Sc at the Σ9 (114)[1-10] symmetric tilt grain boundary in bcc Mo, 1.19 solute atoms per nm²
functional: DFT-PBEsol
remark: the same calculation in r2SCAN missed its lab check
most negative segregation energy among the sites, from the most stable site in bulk Mo (negative = attractive): -1.26 eV

F diffusion along the coincidence interface of Mo(110) with Si-terminated 3C-SiC(111), 6:5 heterointerface supercell, azimuthal angle 19.5°, misfit strain of 2.3% and 0.2% accommodated in SiC
functional: DFT-r2SCAN
remark: this method missed its lab check; an idealized interface
E<sub>segr</sub> vs the solute in its ground-state site in bulk Mo (<0 = bound): -2.75 eV